formula & space group & case & method & average electron effective mass [m₀] \\
\hline
B$_5$AlN$_4$P$_2$ & R3 & ε$_{biax}$ = -0.5% in the (0001) plane & GGA-PBEsol & 0.76 \\
tantalum pentoxide & C2/m & ε$_{biax}$ = -1.5% in the (010) plane & r²SCAN & 0.72 \\
Ba$_2$CdAs$_2$ & Ibam & cell parameters taken from Ba$_2$MgAs$_2$ & r²SCAN & 0.55 \\
Ge$_2$TiSnO$_6$ & Fm$\bar{3}$m & - & mBJ & 0.36 \\